First-principles data

r²SCAN+U predicts that Fe2CsF7 (space group Pmma) has a volume of 15.7 Å³/atom.